DFT results

Compound & Space group & System & Method & Remark & Barrier to splitting adsorbed CO in RPBE [eV] & Transition-state energy for splitting CO in RPBE [eV] & Energy of CO's fragments side by side in RPBE [eV] \\
\hline
Ti2ReNi2Ga & P-3m1 & (11-20) surface & RPBE & on (11−20), next to Ni and Ti & 1.09 & -0.73 & -2.01 \\